Crystal & Symmetry & Theory & Result \\
\hline
CrMo4V5 & No. 123 & r2SCAN & interband ε2 (3 eV) 24; interband ε2 (5 eV) 14 \\
LuNiGa2 & Cmcm & r2SCAN & interband ε2 (0.5 eV) 45; interband ε2 (0.75 eV) 29; interband ε2 (1 eV) 18; interband ε2 (1.25 eV) 22; interband ε2 (1.5 eV) 27; interband ε2 (2 eV) 24 \\